formula  space group  case  functional  remark  result
Ti5V3Al2N6  P3m1  Mn substituting for V (site 1 of 3), 11.1% Mn  DFT (r2SCAN)  doubtful: the cells may be in different spin or electronic states, so their differences needn't come from the stated change  lattice constant c 23.05 Å; mean distance from the doped site to its 6 nearest neighbours 2.124 Å; change in volume per atom 0.613 %
Cu4O3  I41/amd  As substituting for O (site 2 of 2), 8.33% As  DFT (PBEsol)  -  lattice constant c 9.766 Å; mean distance from the doped site to its 4 nearest neighbours 2.249 Å; change in volume per atom 3.960 %
K2CdTiO4  I-4  substitutional Hf on the Ti site, 1/4 substitution  DFT (r2SCAN)  doubtful: two programs disagree under PBEsol  lattice constant c 8.092 Å
SrPuO4  R-3m  Ta substituting for Pu, 1 in 4  DFT (PBEsol)  -  lattice constant c 17.63 Å; mean distance from the doped site to its 2 nearest neighbours 1.899 Å; change in volume per atom 5.266 %
LaNiN  P4_2/mmc  substitutional Pd on the Ni site, 25% Pd substitution  DFT (r2SCAN)  -  lattice constant c 7.172 Å; mean distance from the doped site to its 2 nearest neighbours 2.043 Å; change in volume per atom 2.835 %
CuAuIn  Imma  -  DFT (r2SCAN)  -  lattice constant c 6.036 Å; density 10.88 g/cm³; mean distance to the nearest neighbour 2.665 Å; mean distance from Cu to its 10 nearest neighbours 2.695 Å
red lead (Pb3O4)  -  substitutional P on the Pb site (3-fold site), 1/12 substitution  DFT (r2SCAN)  -  lattice constant c 6.682 Å; mean distance from the doped site to its 3 nearest neighbours 1.637 Å; change in volume per atom -0.584 %
InSnGaF6  P3  substitutional Pb on the In site, 25% Pb substitution  rVV10  doubtful  lattice constant c 4.856 Å
Ti5Se4  I4/m  substitutional Sn on the Ti site (7-fold site), 1/15 substitution  DFT (r2SCAN)  -  lattice constant c 3.529 Å; mean distance from the doped site to its 7 nearest neighbours 2.853 Å; change in volume per atom 2.718 %
MgHf4Se8  R-3m  substitutional W on the Hf site (site 1 of 2), 1/8 substitution  DFT (r2SCAN)  doubtful: two programs disagree under PBEsol  lattice constant c 19.57 Å
scheelite-type LuVO4  -  substitutional Pt on the vanadium site, 1/4 substitution  DFT (r2SCAN)  -  lattice constant c 10.83 Å; mean distance from the doped site to its 4 nearest neighbours 1.929 Å; change in volume per atom 0.498 %
2H-TaS2  -  substitutional Sn on the S site, 25% Sn substitution  r2SCAN+D3(BJ)  doubtful  lattice constant c 12.37 Å; change in volume per atom -0.952 %